Calculated properties

HfO2(001) (monoclinic, clean surface), surface O atom (bonded to 2 Hf, and to C of the adsorbate; level with the adsorbate-free surface's top heavy atom) beside intact adsorbed acetic acid, θ = 0.95 nm⁻² | PBEsol ΔSCF on r2SCAN+rVV10 geometries (remark: its lab check passed, but had no case like this; the surface is metastable, as it has a lower form; at best metastable, as a reacted form is lower; a bond of the surface opens) | O 1s XPS peak position on a binding-energy scale zeroed at the adsorbate-free surface's vacuum level and calibrated with one measured line: 537.44 eV | O 1s core-level shift with respect to the substrate line: 1.25 eV
hydroxylated (0001) surface of α-Al2O3 with a bridging OH density of 15.3 nm⁻², surface O atom (bonded to H and 2 Al, and to Zr of the adsorbate; donating 2 H bonds to O; level with the adsorbate-free surface's top heavy atom; one of 3 alike) beside intact adsorbed ZrF4, θ = 0.73 nm⁻² | PBEsol ΔSCF on r2SCAN+rVV10 geometries (remark: its lab check passed, but had no case like this) | O 1s XPS peak position on a binding-energy scale zeroed at the adsorbate-free surface's vacuum level and calibrated with one measured line: 535.92 eV | O 1s core-level shift with respect to the substrate line: 1.58 eV
α-cristobalite SiO2 (101) with silanol number α_OH = 4.9 nm⁻² (single silanols), surface O atom (bonded to Si, and to Mo of the adsorbate; level with the adsorbate-free surface's top heavy atom) beside the adsorbed product of the step O-MoOCl3* + H → O-MoOCl2* + HCl (earlier: MoOCl4 binds at O-H and loses Cl as HCl), θ = 0.61 nm⁻² | PBEsol ΔSCF on r2SCAN+rVV10 geometries (remark: its lab check passed, but had no case like this; the product may have lower forms) | O 1s XPS peak position on a binding-energy scale zeroed at the adsorbate-free surface's vacuum level and calibrated with one measured line: 537.04 eV | O 1s core-level shift with respect to the substrate line: -0.90 eV
non-crystalline InGaZnO4 carrying 6.9 OH per nm² of surface, surface O atom (bonded to 3 Ga; 2.6 Å below the adsorbate-free surface's top heavy atom) beside intact adsorbed AlMe2Cl, θ = 0.86 nm⁻² | HSE06 ΔSCF on r2SCAN+rVV10 geometries (remark: its lab check passed, but had no case like this; one small patch, and a learned potential made the glass; the surface is metastable, as it has a lower form; a bond of the surface opens) | O 1s XPS peak position on a binding-energy scale zeroed at the adsorbate-free surface's vacuum level and calibrated with one measured line: 535.02 eV | O 1s core-level shift with respect to the substrate line: 0.48 eV
hydroxylated (0001) surface of wurtzite ZnO with 5.6 bridging OH groups per nm², surface O atom (bonded to H and Zn, and to Zn of the adsorbate; accepting an H bond from O; 0.6 Å above the adsorbate-free surface's top heavy atom) beside the adsorbed product of the step O-ZnEt* + O3 → O-Zn(CH2CH2-OOOH)* (earlier: ZnEt2 binds at O-H and loses Et as C2H6), θ = 0.92 nm⁻² | PBEsol ΔSCF on r2SCAN+rVV10 geometries (remark: its lab check passed, but had no case like this; the slab has an unscreened polarization field; the slab's own field lowers the top's lines by roughly 0.2 eV against the substrate's; the product may have lower forms) | O 1s XPS peak position on a binding-energy scale zeroed at the adsorbate-free surface's vacuum level and calibrated with one measured line: 534.93 eV | O 1s core-level shift with respect to the substrate line: 1.40 eV
hydroxylated (-111) face of monoclinic-phase ZrO2 bearing 4.5 bridging OH groups per square nanometer, surface O atom (bonded to Zr, and to Zr of the adsorbate; 0.3 Å above the adsorbate-free surface's top heavy atom) beside the adsorbed product of the step (O)2Zr(C5H5)(NMe2)* + H2O → (O)2Zr(C5H5)(OH)* + HNMe2 (earlier: ZrCp(NMe2)3 binds at O-H and loses NMe2 as HNMe2, then the grafted group loses NMe2 as HNMe2 to another O-H), θ = 0.75 nm⁻² | HSE06 ΔSCF on r2SCAN+rVV10 geometries (remark: its lab check passed, but had no case like this; the product may have lower forms) | O 1s XPS peak position on a binding-energy scale zeroed at the adsorbate-free surface's vacuum level and calibrated with one measured line: 533.92 eV | O 1s core-level shift with respect to the substrate line: -0.71 eV
Mo(110) slab with a p(2×1) array of O adatoms in threefold-coordinated hollows (½ monolayer), surface O atom (bonded to 3 Mo, and to Ga of the adsorbate; 0.1 Å above the adsorbate-free surface's top heavy atom) beside intact adsorbed GaEt3, θ = 0.89 nm⁻² | RPBE ΔSCF on r2SCAN+rVV10 geometries (remark: its lab check passed, but had no case like this; at best metastable, as a reacted form is lower) | O 1s binding energy (referenced to the Fermi level, calibrated to one measured line): 530.50 eV
Ir(111), with a quarter layer of O in fcc hollows (2×2), surface O atom (bonded to 2 Si of the adsorbate; 1.3 Å above the adsorbate-free surface's top heavy atom) beside reacted Si2H6 (split into HOSi (with O from the slab, on Ir), 4 × H (on Ir) and SiH (on Ir and O)), coverage 0.98 per nm² | r2SCAN ΔSCF on r2SCAN+rVV10 geometries (remark: its lab check passed, but had no case like this; other products may be lower) | O 1s binding energy (referenced to the Fermi level, calibrated to one measured line): 530.73 eV
amorphous HfO2/amorphous SiO2 stack sandwiched between TiN(001) electrodes with 1.7 additional oxygen atoms/nm², O atom (bonded to 3 Hf at 2.11 to 2.13 Å; 2.7 Å from the defect's centre; 4.3 Å into the amorphous HfO2 from the electrode's outer plane) at H on O's site (2.1 Å into the amorphous HfO2 from the electrode's outer plane) in a stack | r2SCAN ΔSCF (remark: atoms' shifts narrowly missed their lab check; one small model of the interface; the oxide's binding energies are probably too high) | O 1s binding energy relative to the Fermi level, calibrated to one measured line: 531.55 eV
clean Si(100)-p(2×2) surface with asymmetric dimers, O atom (bonded to N, and to Si of the surface) of intact adsorbed Co(CO)3(NO), θ = 0.85 nm⁻² | r2SCAN ΔSCF on r2SCAN+rVV10 geometries (remark: its lab check passed, but had no case like this; less sure, as electrons probably drifted into a level that the hole pulls down) | O 1s XPS peak position on a binding-energy scale zeroed at the adsorbate-free surface's vacuum level and calibrated with one measured line: 536.37 eV
clean TiN(100), O atom (in CH3O2S; bonded to S, and to Ti of the surface; one of 2 alike) of reacted MeSO3H (split into CH3O2S (on Ti) and OH (on Ti)), θ = 0.86 nm⁻² | PBEsol ΔSCF on r2SCAN+rVV10 geometries (remark: its lab check passed, but had no case like this; other products may be lower) | O 1s binding energy (referenced to the Fermi level, calibrated to one measured line): 532.14 eV
pristine (010) facet of β-phase Ga2O3 | r2SCAN ΔSCF on r2SCAN+rVV10 geometries (remark: its lab check passed, but had no case like this; the surface is metastable, as it has a lower form) | vacuum-referenced O 1s XPS binding energy of the interior component at a depth of roughly 4 Å (calibrated to a single measured peak): 536.34 eV
stack of HfO2 (monoclinic, (010) orientation) between TiN(001) electrodes with its oxygen content raised by 3.7 atoms/nm², O atom (bonded to 1 Ti at 1.98 Å and 2 Hf at 2.05 to 2.20 Å; 2.0 Å into the monoclinic HfO2(010) from the electrode's outer plane) in a stack | LAK ΔSCF on r2SCAN geometries (remark: atoms' shifts narrowly missed their lab check; one small model of the interface; the oxide's binding energies are probably too high) | O 1s binding energy relative to the Fermi level, calibrated to one measured line: 530.44 eV
amorphous Al2O3 on amorphous In3GaZn2O8, mean line of the regular O atoms inside the amorphous Al2O3 in a stack | r2SCAN ΔSCF on HSE06 geometries (remark: one small model of the interface; includes this model's interface dipole) | O 1s BE vs. amorphous In3GaZn2O8 VBM (calibrated to one measured line): 529.58 eV
bare Cu(111) surface, O atom (bonded to C, and to Cu of the surface) of intact adsorbed HCOOH, θ = 1.14 nm⁻² | r2SCAN ΔSCF on r2SCAN+rVV10 geometries | O 1s binding energy (referenced to the Fermi level, calibrated to one measured line): 532.27 eV
gaseous tetrakis(tert-butoxo)hafnium (Hf(OtBu)4), O atom (bonded to C and Hf; one of 4 alike), molecule in vacuo | HSE06 ΔSCF on r2SCAN+rVV10 geometries (remark: its lab check passed, but lacked some of these elements) | E_B(O 1s) (E_vac = 0, calibrated to one experimental line): 536.20 eV | oxygen 1s core-electron binding energy shift (ΔCEBE) from O bonded to 2 H in gaseous H2O: -3.70 eV